DFT-LDA run on BeCuAgGeSe4 in I-4 (remark: doubtful: it includes the strain energy of another functional's geometry) finished: formation energy = -0.27 eV per atom
r2SCAN meta-GGA run on Hg2BeSSe2 in P3m1 finished: volume = 24.0 Å³ per atom